{"formula": "Na2BaMo2O8", "sg": "C2/c", "xc": "DFT (r2SCAN)", "ρ [g/cm^3]": 4.17, "cohesive energy [eV/atom]": 5.38}
{"formula": "tetragonal Al4 As2 Ge1 Se1", "sg": "I-4", "xc": "DFT (r2SCAN)", "ΔE_f [eV/atom]": -0.53}
{"formula": "Cu2GeO3", "sg": "Cmc21", "case": "temperature: 300", "xc": "Boltzmann equation in r2SCAN", "remark": "relaxed again to an a axis 19% shorter than its try's", "directionally averaged lattice thermal conductivity κ_L at 300 K from the r2SCAN phonon BTE [W/m-K]": 2.69, "lowest directional κ_L at 300 K (r2SCAN) [W/m-K]": 1.19, "maximum-to-minimum directional phonon thermal conductivity ratio at 300 K from the r²SCAN functional": 3.5, "mean relative phonon linewidth at 300 K (r2SCAN) [%]": 3.1, "Wigner coherence term as a fraction of the total lattice thermal conductivity at 300 K (r2SCAN, Boltzmann transport) [%]": 11.16}
{"formula": "trigonal As1 Ge5 Hg1 Sb1 Si2", "sg": "P3m1", "xc": "Meep, on r2SCAN with the gap of HSE06", "WGP ER (λ = 365 nm) [dB]": 46.4, "transmission of the wire grid at 365 nm [%]": 57}
{"formula": "tetragonal Cu3 Po4 Zn1", "sg": "I-42m", "xc": "r2SCAN+rVV10", "compression modulus [GPa]": 53}
{"formula": "NaCl-type ScBi", "xc": "DFT-PBEsol", "electrical resistivity of a square nanowire 8 nm wide at 300 K (with SOC) [micro-ohm cm]": 55.2}
{"formula": "monoclinic Bi1 I1 Pb1 Te2", "sg": "P21/m", "xc": "HSE06+D3", "average volume per atom [A^3/atom]": 35.0}
{"formula": "CsCuHfTe3", "sg": "P21/m", "xc": "r2SCAN+rVV10", "theoretical electronic band gap [eV]": 0.23}